DFT results

DFT-r2SCAN predicts that monoclinic AlGa3P2Sb2 in Pm, No. 6 has an average distance from Ga to its 4 nearest neighbors of 2.523 Å and an average distance from Al to its 4 nearest neighbors of 2.488 Å.
HSE12s gives a 2D sheet of orthorhombic CdSnSCl2 in Cmcm, No. 63 (1 layer) an ionization energy of 6.72 eV.
DFT-r2SCAN gives the (100) face of orthorhombic silver copper sulfide AgCuS in Pnma, No. 62 (7.9 Å film) an average nearest-neighbor distance of 2.338 Å, a z_max − z_min of the slab's atomic positions of 6.941 Å and a shortest nearest-neighbor distance of 2.254 Å.
HISS predicts that the (110) surface of MgNi2Al in Fm-3m (8.3 Å film) has a DOS near EF (about ±0.2 eV) of 0.334 states/eV per atom.
mBEEF predicts that the (0001) face of rhombohedral intermetallic Sc4Ir3 in R-3m, No. 166 (7.3 Å film) has a DOS near EF (about ±0.2 eV) of 0.602 states/eV per atom.
DFT-r2SCAN predicts that the point defect Ta_Ge (site 2 of 2) in alpha-Ge3N4 (1 in 12) has a computed max. energy gap near EF of 2.725 eV and a computed energy gap between occupied and unoccupied states of 0.000 eV.
DFT-PBEsol gives rhombohedral InBP2 in R3m, No. 160 (remark: without LO-TO splitting) a highest-frequency Γ mode without LO–TO splitting of 722 cm-1.
HSEsol gives the (100) face of monoclinic yttrium indium gallium nitride YInGaN3 in P21, No. 4 (10.6 Å film) an electron affinity (EA) of 4.08 eV.
DFT-r2SCAN gives the (10-10) face of trigonal intermetallic Co2Ni2Cu in P-3m1, No. 164 (8.5 Å film) (remark: doubtful: it includes the strain energy of another functional's geometry) a specific surface energy of 2.60 J/m2.
DFT-r2SCAN predicts that the point defect Au_Ag in monoclinic silver arsenide AgAs2 in P21/c, No. 14 (1 in 8) has a computed max. energy gap near EF of 0.448 eV and a computed energy gap between occupied and unoccupied states of 0.448 eV.
MS0 gives the point defect In_Tl in rhombohedral lutetium thallium sulfide LuTlS2 in R-3m, No. 166 (1 in 7) (remark: doubtful: it includes the strain energy of another functional's geometry) a substitution energy E_sub of 0.44 eV.
PET-OMAD-S (machine-learned potential) gives the point defect Pb_In (site 1 of 2) in tetragonal intermetallic Pd12In3Sn in P4/mmm, No. 123 (1 in 6) a substitution energy E_sub of 0.58 eV.
r2SCAN+SOC gives Ta6VC7 in R-3m an E_f of -0.70 eV atom⁻¹.
DFT-r2SCAN gives the (100) face of tetragonal hafnium zirconium tin sulfide HfZrSn2S8 in I-4m2, No. 119 (12.5 Å film) an electron affinity (EA) of 5.43 eV.
DFT-PBEsol gives the (100) face of tetragonal gallium aluminum nitride GaAl2N3 in I-4m2, No. 119 (7.8 Å film) an ionization energy of 5.56 eV.
DFT-r2SCAN predicts that a neutral Mn vacancy in Mn2Zn5Ga in Pbam (32-atom cell) has an average outward displacement of the defect's nearest neighbors of -0.033 Å and a maximum host-atom displacement of 0.059 Å.
DFT-r2SCAN predicts that the point defect V_O^{0} (site 1 of 4) in monoclinic Mn3TeO8 in P2, No. 3 (24-atom cell, from the pure elements) has a formation energy of 2.83 eV.
PBEsol+DMFT predicts that hexagonal chromium palladium arsenide CrPdAs in P-62m, No. 189 has a largest long-lived d-shell local moment in the paramagnetic state of 3.321 μ_B and a max. instantaneous d moment of 3.599 μ_B.
MACE-MPA-0 (machine-learned potential) predicts that trigonal intermetallic Y2Pd6In in P-3m1, No. 164 has a cell volume per atom of 19.2 A^3/atom.
DFT-PBEsol gives ZrCr2Al4 in I4/mmm (remark: without LO-TO splitting) a highest-frequency Γ mode without LO–TO splitting of 414 cm-1.
PET-OMat-S (machine-learned potential) gives Ge substituting for Ga (site 2 of 2) in BaGa4O7 in Pmn21 (1 in 16) a substitution energy E_sub of 0.90 eV.
DFT-r2SCAN gives the point defect V_Ir^{0} (next to 8 Al, 5 Ir and 1 Pt) in tetragonal intermetallic Ir3PtAl4 in P4/mmm, No. 123 (32-atom cell) a DOS near EF (about ±0.4 eV) of 0.232 states/eV per atom.
HISS predicts that the (10-10) face of V2GaC MAX phase (5.0 Å film) (remark: doubtful: it includes the strain energy of another functional's geometry) has a specific surface energy of 2.97 J/m2.
r2SCAN+SOC gives the point defect V_Ca^{0} (site 3 of 6) in monoclinic intermetallic SrCa3Zn in Cm, No. 8 (30-atom cell) a DOS near EF (about ±0.4 eV) of 1.050 states/eV per atom.
optB88-vdW predicts that the (101) face of tetragonal intermetallic Nb5Cr4Fe in P4/mmm, No. 123 (6.0 Å film) has a DOS near EF (about ±0.2 eV) of 1.134 states/eV per atom, a spin polarization near EF of -4.47 % and a maximum local spin moment of 3.601 μ_B.
DFT-r2SCAN gives the (11-20) surface of BaIr in P63/mmc (10.5 Å film) an average nearest-neighbor distance of 2.774 Å, a z_max − z_min of the slab's atomic positions of 8.260 Å and a shortest nearest-neighbor distance of 2.422 Å.
LDA+U gives triclinic ZnGa2S2Se2 in P1, No. 1 a directional harmonic mean hole mass ⟨1/mh*⟩⁻¹ of 0.345 mₑ.
DFT-r2SCAN gives trigonal hafnium tantalum carbide HfTa3C2 in P-3m1, No. 164 an E_f of -0.73 eV atom⁻¹.
BLYP predicts that A15 Nb3Al in Pm-3n has a DOS near EF (about ±0.4 eV) of 1.282 states/eV per atom.
DFT-HSE06 gives the point defect Sn_Ga in trigonal intermetallic TaNiGa in P31m, No. 157 (1 in 9) a DOS near EF (about ±0.4 eV) of 0.360 states/eV per atom.
WC gives orthorhombic K4Li2AlGaP4 in I222, No. 23 an electron band mass of 0.65 mₑ.
DFT-PBEsol gives rhombohedral magnesium yttrium cobalt oxide MgY2CoO6 in R-3, No. 148 a C13 of 81.72 GPa, a C33 of 262.0 GPa, a C44 of 45.92 GPa, a maximum local spin moment of 0.742 μ_B, a VRH Poisson's ratio of 0.327 and a speed of sound (longitudinal, polycrystalline) of 6.475 km s⁻¹.